Calculated properties

According to r²SCAN+rVV10, the (001) surface of FeRh2Al8 (space group Immm) (16.0 Å film) (remark: not the ground state) has a work function φ of 4.66 eV. According to r²SCAN+rVV10, Ni substituting for Pt (site 1 of 4) in Ti2Pt9Ge (space group P4/mmm) (1 in 18) has an energy of substitution of 0.11 eV.